First-principles data

SevenNet-0 (machine-learned potential) gives F6PbRu [R-3] a frequency of the lowest Γ-point optical mode (negative values denote imaginary frequencies) of 78.33 1/cm.
DFT-r2SCAN predicts that CaCs2I4 [I4/mmm] has an average volume per atom of 51.8 A^3/atom.
PET-OMat-S (machine-learned potential) gives Nb2PdPt [I4/mmm] a Hill shear modulus of 99.12 GPa, a polycrystalline Young's modulus (Hill) of 255.8 GPa, a stiffness matrix element C11 of 271.7 GPa, a stiffness matrix element C12 of 195.0 GPa, a stiffness matrix element C13 of 133.3 GPa and a stiffness matrix element C33 of 363.3 GPa.
MVS predicts that GaLa2Ni2 [Immm] (in the unit cell of Y2Ni2Ga) has a computed band gap of 0.00 eV.
DFT-PBEsol predicts that Br2ClK3 [P-3m1] (under an applied pressure of 2 GPa) has an average volume per atom of 30.4 A^3/atom.
DFT-PBEsol gives BaO2 [C2/m] (remark: doubtful: it relaxed to a cell whose proportions differ from the given one's by over 8%) a K0 of 79 GPa. Measurements on BaO2 (I4/mmm) find a bulk modulus of 105 GPa.
DFT-r2SCAN predicts that MoPd2Zn [I4/mmm] has a K0 of 202 GPa.
DFT-r2SCAN predicts that Al2As4Sr3 [C2/c] (under an applied pressure of 1.5 GPa) has an average volume per atom of 26.2 A^3/atom.
DFT-r2SCAN gives Al2InMgSr [Imm2] an average volume per atom of 24.9 A^3/atom.
DFT-HSE06 gives CaScTaIr2 [I-4m2] a computed band gap of 0.00 eV.
SOGGA11 gives Mo4NbPt2Rh [P-4m2] an electronic density of states near the Fermi level (within about 0.2 eV) of 0.453 states/eV per atom.
PET-OMat-S (machine-learned potential) predicts that Li2AlIrO4 [P2/m] has a K0 of 124 GPa.
r²SCAN+rVV10 predicts that HfPt2Se4Te2 [P-3m1] (in the unit cell of TiPt2Se4Te2) (remark: doubtful) has an electronic density of states near the Fermi level (within about 0.2 eV) of 0.258 states/eV per atom.
DFT-r2SCAN gives NaSSeTl [I2_12_12_1] an ω_max(Γ) of the simulation cell of 272.6 1/cm.
DFT-r2SCAN gives PdSiY2 [Amm2] a ΔHf of -0.92 eV/atom.
DFT-PBEsol gives InIr2Ti [Fm-3m] an electronic density of states near the Fermi level (within about 0.2 eV) of 1.263 states/eV per atom and an average electron speed at the Fermi level of 1.968 10⁵ m/s.